DFT results

- Ca2MgWO6 in P21/c, (010) surface, 8.3 Å film: HSE06 ionization potential 6.5 eV
- InAl3P3Sb in R3m, (11-20) surface, 6.1 Å film: PBEsol ionization potential 5.1 eV